{"formula": "ScCrFeCoO6", "sg": "R3", "case": "applied [1-100]–[0001] shear of +2.25%", "xc": "PBEsol", "maximum spin magnetic moment on a single atom [μB]": 3.631, "strain-induced change in total energy [meV/atom]": 1.565, "τ_shear [GPa]": 2.298}